First-principles data

1. Pd₄Pb (space group No. 87): r²SCAN V/N 16.4 A^3/atom
2. CoNi₂₄Bi₁₅S₁₆ (space group No. 6): r2SCAN+rVV10 V/N 17.8 A^3/atom